DFT results

Task: estimate the HISS result for C_O-H complex near the a-Al2O3/a-InGaZnO4 interface (at a depth of 0.1 Å in amorphous InGaZnO4 from interface 2) (remark: one site in one model; a metastable level in HSE06; the defect moves or rebonds away from this site; includes a wider rearrangement of the stack; an unsure charge correction; its depth differs with its charge; the same calculation in HSE06 missed its lab check).
Answer: +4/+3 CTL referenced to the VBM of amorphous InGaZnO4 1.80 eV

Task: estimate the HSE06 hybrid DFT result for N-decorated O vacancy near the interface of amorphous SiO2 on amorphous InGaZnO4 (interface model 2) (at a depth of 1.2 Å in amorphous InGaZnO4 from interface 1) (remark: one site in one model; one charge is only metastable; the glass itself may hold the carrier; the defect moves or rebonds away from this site; a nearby site is lower; a lower state of another sort isn't counted; includes a wider rearrangement of the stack; an unsure charge correction; its depth differs with its charge; this method missed its lab check).
Answer: +4/+3 CTL referenced to the VBM of amorphous InGaZnO4 3.56 eV